Computed values

* ScHfIr (Pnma, No. 62): DFT-r2SCAN second-order elastic constant C$_{11}$ 153 GPa, second-order elastic constant C$_{12}$ 96.4 GPa, second-order elastic constant C$_{13}$ 98.0 GPa, second-order elastic constant C$_{22}$ 197 GPa, second-order elastic constant C$_{23}$ 115 GPa, second-order elastic constant C$_{33}$ 203 GPa
* LiBC$_4$O$_8$ (Pnma, No. 62): DFT-r2SCAN G 13.7 GPa, Young's modulus 33.1 GPa, ν 0.21, ρ$_{calc}$ 2.03 g/cm^3, bulk modulus −V(∂P/∂V) 18.7 GPa, Ranganathan–Ostoja-Starzewski anisotropy index 1.0
* CuAu$_{14}$In (Amm2, No. 38): DFT-r2SCAN worst-axis resistivity scaling figure of merit ρ$_0$ × λ 12.1 ×10⁻¹⁶ Ω m²
* K6OTe2 (P-3m1): r2SCAN+rVV10 shifted to the HSE06 gap calculated blueshift of the absorption onset from the bandgap 0.05 eV, optical absorption edge at 10 μm⁻¹ (direct transitions only) 3.50 eV, α at 589 nm (direct transitions only) 0.00 per μm, ideal PCE at 0.5 μm absorber thickness (direct transitions only) 8.2 %
* MnNi$_2$Pd$_9$ (P4/mmm, No. 123): DFT-r2SCAN cell volume per atom 14.3 Å³ per atom
* FeIr$_6$Ga (P4/mmm, No. 123): DFT-r2SCAN plasma energy 5.01 eV, root-mean-square Fermi velocity 3.88 ×10⁵ m/s, product of resistivity and mean free path 8.52 ×10⁻¹⁶ Ω m², smallest principal plasma frequency 4.61 eV, maximum Drude plasma frequency 5.21 eV, product of resistivity and electron mean free path along the most favourable axis 8.03 ×10⁻¹⁶ Ω m²
* Hg$_2$SnCl$_2$ (R$\bar{3}$m, No. 166): r2SCAN+rVV10 E(VB) − E(VB−1) 1.40 eV
* Hf2Pt2Sn (P4/mbm): DFT-r2SCAN total DOS at the Fermi energy calculated with SOC 0.37 per eV per atom